Relaxed structures from a DFT study of these cases:
- atomic Si on the ferromagnetic Ni(100) surface; 1.8 Si atoms/nm²
- subsurface interstitial Si under the ferromagnetic Ni(100) surface; 1.8 Si atoms/nm²
- inward diffusion of Si at the ferromagnetic Ni(100) surface; 1.8 Si atoms/nm²
- outward diffusion of Si at the ferromagnetic Ni(100) surface; 1.8 Si atoms/nm²
- the transition state for diffusion of Si into the ferromagnetic Ni(100) surface; 1.8 Si atoms/nm²

They can include metastable forms, forms that only their symmetry keeps from distorting, and reference structures, such as a clean host or a free molecule. Many lattices were held, and may come from another functional. Learned potentials proposed many of the starting structures, and made any amorphous part.

A slab (63 Ni and 1 Si atoms, net moment 37.1 μB), relaxed in rev-vdW-DF2 with the first 18 atoms held:
64
Lattice="7.4071 0 0 0 7.4071 0 0 0 24" pbc="T T F"
Ni 0 0 5.5
Ni 2.469 0 5.5
Ni 4.938 0 5.5
Ni 0 2.469 5.5
Ni 2.469 2.469 5.5
Ni 4.938 2.469 5.5
Ni 0 4.938 5.5
Ni 2.469 4.938 5.5
Ni 4.938 4.938 5.5
Ni 1.234 1.234 7.246
Ni 3.704 1.234 7.246
Ni 6.173 1.234 7.246
Ni 1.234 3.704 7.246
Ni 3.704 3.704 7.246
Ni 6.173 3.704 7.246
Ni 1.234 6.173 7.246
Ni 3.704 6.173 7.246
Ni 6.173 6.173 7.246
Ni -0.001 -0.001 8.998
Ni 2.469 0 8.999
Ni 4.938 -0.001 8.998
Ni 0 2.469 8.999
Ni 2.469 2.469 9.003
Ni 4.938 2.469 8.999
Ni -0.001 4.938 8.998
Ni 2.469 4.938 8.999
Ni 4.938 4.938 8.998
Ni 1.231 1.231 10.748
Ni 3.706 1.231 10.748
Ni 6.172 1.232 10.749
Ni 1.231 3.706 10.748
Ni 3.706 3.706 10.748
Ni 6.172 3.705 10.748
Ni 1.232 6.172 10.749
Ni 3.705 6.172 10.748
Ni 6.172 6.172 10.749
Ni 2.468 2.468 12.471
Ni 4.941 2.468 12.493
Ni 7.403 2.468 12.494
Ni 2.468 4.941 12.493
Ni 4.941 4.941 12.504
Ni 7.403 4.941 12.504
Ni 2.468 7.403 12.494
Ni 4.941 7.403 12.504
Ni 7.403 7.403 12.505
Ni 1.24 1.24 14.233
Ni 3.697 1.24 14.233
Ni 1.24 3.697 14.233
Ni 3.697 3.697 14.233
Ni 6.172 1.232 14.258
Ni 6.172 3.705 14.258
Ni 1.232 6.172 14.258
Ni 3.705 6.172 14.258
Ni 6.171 6.171 14.279
Ni 2.468 0.004 15.938
Ni 0.004 2.468 15.938
Ni 2.468 2.468 15.932
Ni 4.933 2.468 15.937
Ni 2.468 4.933 15.937
Ni 0.038 0.038 15.995
Ni 4.898 0.038 15.995
Ni 0.038 4.898 15.995
Ni 4.898 4.898 15.995
Si 6.171 6.171 17.318

A slab (63 Ni and 1 Si atoms, net moment 36.5 μB), relaxed in rev-vdW-DF2 with the first 18 atoms held:
64
Lattice="7.4071 0 0 0 7.4071 0 0 0 24" pbc="T T F"
Ni 0 0 5.5
Ni 2.469 0 5.5
Ni 4.938 0 5.5
Ni 0 2.469 5.5
Ni 2.469 2.469 5.5
Ni 4.938 2.469 5.5
Ni 0 4.938 5.5
Ni 2.469 4.938 5.5
Ni 4.938 4.938 5.5
Ni 1.234 1.234 7.246
Ni 3.704 1.234 7.246
Ni 6.173 1.234 7.246
Ni 1.234 3.704 7.246
Ni 3.704 3.704 7.246
Ni 6.173 3.704 7.246
Ni 1.234 6.173 7.246
Ni 3.704 6.173 7.246
Ni 6.173 6.173 7.246
Ni 0 0 9.007
Ni 2.471 0 8.997
Ni 4.936 -0.001 8.996
Ni 0 2.469 9.008
Ni 2.471 2.469 8.996
Ni 4.936 2.469 8.997
Ni 0 4.938 9.006
Ni 2.471 4.939 8.996
Ni 4.936 4.938 8.995
Ni 1.248 1.233 10.748
Ni 6.156 1.231 10.748
Ni 1.252 3.707 10.747
Ni 6.154 3.707 10.744
Ni 1.248 6.171 10.748
Ni 6.159 6.172 10.748
Ni 3.704 1.234 10.752
Ni 3.702 3.706 10.751
Ni 3.705 6.172 10.753
Ni 7.402 2.477 12.438
Ni 2.494 2.471 12.512
Ni 4.912 2.473 12.51
Ni 2.494 4.94 12.524
Ni 4.913 4.942 12.52
Ni 7.404 4.932 12.457
Ni 2.499 7.402 12.51
Ni 4.912 7.405 12.525
Ni 7.405 7.404 12.461
Ni 1.219 1.238 14.157
Ni 6.186 1.252 14.165
Ni 1.224 3.693 14.185
Ni 6.186 3.704 14.183
Ni 1.226 6.171 14.189
Ni 6.192 6.167 14.187
Ni 3.702 1.222 14.391
Ni 3.698 3.701 14.369
Ni 3.699 6.188 14.417
Ni 5.296 0.034 16.006
Si 2.072 0.064 15.962
Ni 2.27 2.445 15.99
Ni 5.147 2.483 15.97
Ni 2.237 4.905 16.007
Ni 5.144 4.936 15.995
Ni 7.4 1.279 16.216
Ni 7.402 3.729 16.207
Ni 0.003 6.183 16.24
Ni 3.589 6.428 17.147

A slab (63 Ni and 1 Si atoms, net moment 36.5 μB), relaxed in rev-vdW-DF2 with the first 18 atoms held:
64
Lattice="7.4071 0 0 0 7.4071 0 0 0 24" pbc="T T F"
Ni 0 0 5.5
Ni 2.469 0 5.5
Ni 4.938 0 5.5
Ni 0 2.469 5.5
Ni 2.469 2.469 5.5
Ni 4.938 2.469 5.5
Ni 0 4.938 5.5
Ni 2.469 4.938 5.5
Ni 4.938 4.938 5.5
Ni 1.234 1.234 7.246
Ni 3.704 1.234 7.246
Ni 6.173 1.234 7.246
Ni 1.234 3.704 7.246
Ni 3.704 3.704 7.246
Ni 6.173 3.704 7.246
Ni 1.234 6.173 7.246
Ni 3.704 6.173 7.246
Ni 6.173 6.173 7.246
Ni 0 0 9
Ni 2.469 0 8.999
Ni 4.939 -0.001 8.999
Ni 0 2.469 8.999
Ni 2.469 2.469 9.001
Ni 4.938 2.469 8.999
Ni -0.001 4.939 8.999
Ni 2.469 4.938 8.999
Ni 4.938 4.938 8.997
Ni 1.234 1.234 10.749
Ni 3.707 1.23 10.746
Ni 6.173 1.235 10.749
Ni 1.23 3.707 10.746
Ni 3.705 3.705 10.745
Ni 6.172 3.704 10.747
Ni 1.235 6.172 10.749
Ni 3.704 6.172 10.747
Ni 6.172 6.172 10.749
Ni 2.473 0 12.496
Ni 0 2.473 12.496
Ni 2.473 2.473 12.475
Ni 4.936 2.472 12.492
Ni 2.472 4.936 12.492
Ni 4.936 4.936 12.496
Ni 7.406 4.937 12.502
Ni 4.937 7.406 12.502
Ni 7.405 7.405 12.494
Ni 1.244 1.244 14.231
Ni 3.702 1.239 14.249
Ni 1.239 3.702 14.249
Ni 3.709 3.709 14.247
Ni 6.17 1.229 14.253
Ni 6.181 3.697 14.257
Ni 1.229 6.17 14.253
Ni 3.698 6.181 14.257
Ni 6.173 6.173 14.259
Si 0.045 0.046 15.915
Ni 2.48 2.48 15.944
Ni 4.93 2.485 15.946
Ni 2.485 4.93 15.946
Ni 2.423 0.007 15.965
Ni 4.903 0.032 15.969
Ni 0.007 2.423 15.965
Ni 0.032 4.903 15.969
Ni 4.938 4.937 15.977
Ni 6.306 6.306 17.425

A slab (63 Ni and 1 Si atoms, net moment 36 μB), relaxed in rev-vdW-DF2 with the first 18 atoms held:
64
Lattice="7.4071 0 0 0 7.4071 0 0 0 24" pbc="T T F"
Ni 0 0 5.5
Ni 2.469 0 5.5
Ni 4.938 0 5.5
Ni 0 2.469 5.5
Ni 2.469 2.469 5.5
Ni 4.938 2.469 5.5
Ni 0 4.938 5.5
Ni 2.469 4.938 5.5
Ni 4.938 4.938 5.5
Ni 1.234 1.234 7.246
Ni 3.704 1.234 7.246
Ni 6.173 1.234 7.246
Ni 1.234 3.704 7.246
Ni 3.704 3.704 7.246
Ni 6.173 3.704 7.246
Ni 1.234 6.173 7.246
Ni 3.704 6.173 7.246
Ni 6.173 6.173 7.246
Ni 0.115 2.584 8.951
Ni 4.823 2.584 8.951
Ni 2.468 4.939 9.046
Ni 0.116 7.291 8.951
Ni 4.822 7.291 8.951
Ni 2.469 0.013 9.076
Ni 2.469 2.457 9.076
Ni 4.951 4.938 9.076
Ni 7.394 4.938 9.076
Ni 6.173 1.233 10.043
Ni 1.154 1.236 10.874
Ni 3.784 1.236 10.875
Ni 6.172 3.623 10.875
Ni 1.246 3.716 10.853
Ni 3.692 3.716 10.852
Ni 1.246 6.162 10.853
Ni 3.692 6.162 10.853
Ni 6.172 6.253 10.874
Si 6.172 1.24 12.059
Ni 2.468 0.007 12.662
Ni 2.468 2.464 12.662
Ni 2.468 4.939 12.676
Ni 4.943 4.94 12.662
Ni 7.401 4.941 12.662
Ni 0.169 2.64 12.783
Ni 4.768 2.64 12.783
Ni 0.167 7.241 12.781
Ni 4.77 7.241 12.781
Ni 6.172 1.237 14.448
Ni 1.264 1.237 14.496
Ni 3.674 1.236 14.496
Ni 6.172 3.735 14.496
Ni 6.172 6.145 14.496
Ni 1.269 3.742 14.558
Ni 3.667 3.741 14.558
Ni 1.269 6.14 14.556
Ni 3.668 6.14 14.556
Ni 2.469 0.014 16.219
Ni 4.945 0.009 16.161
Ni 7.399 0.011 16.161
Ni 2.469 2.459 16.219
Ni 4.946 2.463 16.162
Ni 7.399 2.464 16.161
Ni 4.949 4.94 16.218
Ni 7.395 4.941 16.219
Ni 2.468 4.941 16.296

A slab (63 Ni and 1 Si atoms, net moment 36.6 μB), relaxed in rev-vdW-DF2 with the first 18 atoms held:
64
Lattice="7.4071 0 0 0 7.4071 0 0 0 24" pbc="T T F"
Ni 0 0 5.5
Ni 2.469 0 5.5
Ni 4.938 0 5.5
Ni 0 2.469 5.5
Ni 2.469 2.469 5.5
Ni 4.938 2.469 5.5
Ni 0 4.938 5.5
Ni 2.469 4.938 5.5
Ni 4.938 4.938 5.5
Ni 1.234 1.234 7.246
Ni 3.704 1.234 7.246
Ni 6.173 1.234 7.246
Ni 1.234 3.704 7.246
Ni 3.704 3.704 7.246
Ni 6.173 3.704 7.246
Ni 1.234 6.173 7.246
Ni 3.704 6.173 7.246
Ni 6.173 6.173 7.246
Ni 4.818 2.589 8.95
Ni 0.117 2.586 8.951
Ni 2.472 4.935 9.047
Ni 0.115 7.293 8.954
Ni 4.821 7.29 8.951
Ni 2.468 0.009 9.078
Ni 2.468 2.452 9.077
Ni 4.954 4.939 9.077
Ni 7.397 4.939 9.078
Ni 6.166 1.242 10.038
Ni 1.148 1.229 10.882
Ni 3.781 1.229 10.873
Ni 6.178 3.627 10.873
Ni 1.251 3.709 10.854
Ni 3.697 3.709 10.855
Ni 1.251 6.156 10.854
Ni 3.698 6.155 10.854
Ni 6.178 6.26 10.881
Si 6.198 1.211 12.053
Ni 2.477 2.453 12.664
Ni 0.003 4.931 12.662
Ni 2.477 4.929 12.675
Ni 4.952 4.93 12.664
Ni 2.478 7.403 12.662
Ni 0.172 2.634 12.783
Ni 4.788 2.619 12.771
Ni 0.185 7.223 12.797
Ni 4.776 7.237 12.783
Ni 6.182 1.226 14.445
Ni 1.273 1.225 14.496
Ni 3.684 1.225 14.492
Ni 3.68 3.726 14.546
Ni 6.181 3.724 14.492
Ni 6.183 6.135 14.497
Ni 1.281 3.726 14.558
Ni 1.286 6.122 14.56
Ni 3.682 6.125 14.556
Ni 4.957 0.004 16.159
Ni 2.479 2.443 16.215
Ni 4.954 2.453 16.158
Ni 7.403 2.452 16.16
Ni 0.001 4.925 16.216
Ni 4.963 4.927 16.214
Ni 0.003 7.405 16.158
Ni 2.484 7.405 16.216
Ni 2.488 4.919 16.295

A slab (63 Ni and 1 Si atoms, net moment 36.6 μB), relaxed in rev-vdW-DF2 with the first 18 atoms held:
64
Lattice="7.4071 0 0 0 7.4071 0 0 0 24" pbc="T T F"
Ni 0 0 5.5
Ni 2.469 0 5.5
Ni 4.938 0 5.5
Ni 0 2.469 5.5
Ni 2.469 2.469 5.5
Ni 4.938 2.469 5.5
Ni 0 4.938 5.5
Ni 2.469 4.938 5.5
Ni 4.938 4.938 5.5
Ni 1.234 1.234 7.246
Ni 3.704 1.234 7.246
Ni 6.173 1.234 7.246
Ni 1.234 3.704 7.246
Ni 3.704 3.704 7.246
Ni 6.173 3.704 7.246
Ni 1.234 6.173 7.246
Ni 3.704 6.173 7.246
Ni 6.173 6.173 7.246
Ni 0.001 2.469 9.001
Ni 2.468 2.469 9.001
Ni 4.938 2.469 8.991
Ni 0.002 4.939 8.996
Ni 2.468 4.939 8.995
Ni 4.938 4.939 9.001
Ni 0.002 7.405 8.996
Ni 2.468 7.405 8.996
Ni 4.938 7.406 9.001
Ni 1.235 1.235 10.748
Ni 1.235 3.702 10.748
Ni 1.235 6.172 10.743
Ni 3.705 6.172 10.748
Ni 6.172 6.172 10.748
Ni 3.706 1.236 10.751
Ni 6.17 1.237 10.751
Ni 3.706 3.701 10.75
Ni 6.171 3.701 10.751
Ni 4.939 0.015 12.494
Ni 2.485 2.469 12.493
Si 4.938 2.469 12.464
Ni 7.392 2.468 12.494
Ni 0.007 4.945 12.501
Ni 2.463 4.944 12.501
Ni 4.938 4.922 12.493
Ni 0.007 7.4 12.501
Ni 2.462 7.4 12.501
Ni 1.235 1.238 14.248
Ni 3.71 1.241 14.24
Ni 6.167 1.24 14.24
Ni 1.235 3.699 14.248
Ni 3.71 3.697 14.24
Ni 6.166 3.697 14.24
Ni 3.708 6.172 14.248
Ni 6.169 6.172 14.248
Ni 1.235 6.172 14.278
Ni 4.939 0.001 15.937
Ni 2.471 2.469 15.939
Ni 4.939 2.468 15.95
Ni 7.406 2.468 15.937
Ni 4.938 4.936 15.939
Ni 2.498 0.027 15.971
Ni 7.38 0.027 15.972
Ni 2.497 4.91 15.971
Ni 7.38 4.909 15.971
Ni 1.235 6.171 17.46
